WC run on rhombohedral PbRu2TiO6 [R3] (remark: doubtful: the smearing may have much effect on the result) finished: density of states within about 0.4 eV of the Fermi level = 0.648 states/eV per atom, spin polarisation near the Fermi level = -20.78 %, largest spin moment on one atom = 0.528 μB
DFT (PBEsol) run on cubic Mg3Y [Pm-3m], neutral magnesium vacancy, 32-atom cell, Y-rich (remark: doubtful) finished: formation energy = 1.3 eV
HSEsol run on Fr2MoOCl5 [I4mm] finished: net magnetic moment = 0.1 μB per atom
HSE06 hybrid DFT run on Hf4NiGe4 [C2/m] (remark: doubtful: it includes the strain energy of another functional's geometry) finished: formation energy = -0.7 eV per atom
r2SCAN+D3(BJ)-ATM run on monoclinic ordered Mg0.2Zn0.8 [C2/m], neutral zinc vacancy, 30-atom cell finished: density of states within about 0.4 eV of the Fermi level = 0.301 states/eV per atom
mBEEF run on monoclinic IrPdSi2 [P21/m] finished: density of states within about 0.2 eV of the Fermi level = 0.186 states/eV per atom
BEEF-vdW run on rhombohedral Au6Zn8Sn [R-3], nickel substituting for zinc (6-fold site), 1 in 16 (remark: doubtful: it includes the strain energy of another functional's geometry) finished: substitution energy = 0.8 eV
MGGAC run on (101) tetragonal Fe5Pt3Pd2 surface [P4/mmm], 10.6 Å film finished: density of states within about 0.2 eV of the Fermi level = 0.581 states/eV per atom, spin polarisation near the Fermi level = -50.38 %, largest spin moment on one atom = 3.362 μB
HSE06 hybrid DFT run on YRuO4 [P21/c] finished: theoretical band gap = 0.0 eV
DFT (PBEsol) run on D03-ordered Fe3Al, lithium substituting for iron (next to 8 Fe), 1 in 24 finished: density of states within about 0.4 eV of the Fermi level = 1.001 states/eV per atom, spin polarisation near the Fermi level = -30.57 %, net spin moment of the cell = 44.22 μB, largest spin moment on one atom = 2.377 μB
DFT-LDA run on orthorhombic In2SnO5 [Cmcm], gallium substituting for indium, 1 in 8 finished: theoretical widest gap near the Fermi level = 1.313 eV, theoretical gap between filled and empty levels = 1.313 eV
AM05 run on YMn2Si2 [I4/mmm], Ga substituting for Si, 5.56% Ga finished: density of states within about 0.4 eV of the Fermi level = 0.655 states/eV per atom, spin polarisation near the Fermi level = -9.46 %, net spin moment of the cell = 31.4 μB, largest spin moment on one atom = 1.931 μB
PET-MAD-S 1.6 (machine-learned potential) run on trigonal Co2AlSi2 [P-3m1], arsenic substituting for silicon, 1 in 18 finished: substitution energy = 1.0 eV
MACE-MPA-0 (machine-learned potential) run on Ti5MnRh6 [P2/m], neutral Rh vacancy (12-fold site), 24-atom cell, from the pure elements finished: formation energy = 2.3 eV
r2SCAN meta-GGA run on (10-10) hexagonal Y3PtGa3Sn2 surface [P-62m], 6.3 Å film finished: surface energy = 0.8 J/m²
HSE06 hybrid DFT run on monoclinic Ga7SeN8 [Cm], far pair finished: shortest distance between the two Se atoms = 4.279 Å